Computed values

RPBE gives ordered MnHg0.5Cd0.5 in No. 225 a net magnetic moment μ of 0.0 μB per atom.

GGA-PBE predicts that Pd2PtFe3 in No. 123 has a length of lattice vector a of 2.717 Å, a c lattice constant of 11.30 Å, a ρ_calc of 11.46 g/cm³ and a mean nearest-neighbour distance of 2.687 Å.

PBE0@PBE predicts that orthorhombic calcium hydride (+2.25% shear strain between [001] and [100]) has a calculated smallest valence-to-conduction band gap at the same k-point of 5.699 eV.

SevenNet-l3i5 (machine-learned potential) gives lutetium chromite (LuCrO3) in No. 62 (remark: not the ground state) a volume per atom of 11 Å³/atom.

GGA-PBE predicts that Ca4ZnO5 in I4/m has a ρ_calc of 3.796 g/cm³, a mean nearest-neighbour distance of 2.309 Å, a length of lattice vector a of 7.476 Å, a c lattice constant of 4.785 Å and a Ca-site bond length averaged over the 6 nearest neighbours of 2.388 Å.

LDA predicts that In2Ba3O6 in No. 139 (-2.4% biaxial strain in the (100) plane, other dimensions held) has an electron effective mass of 0.32 m_0.

GGA-PBEsol predicts that ordered Sr0.5Ba0.5HfO3 in No. 123 has a calculated E_gap of 3.6 eV.

When BN (P63mc) is measured, the bulk modulus is 410 GPa (wurtzite). GGA-PBEsol predicts that wurtzite boron nitride has a bulk modulus B of 387 GPa.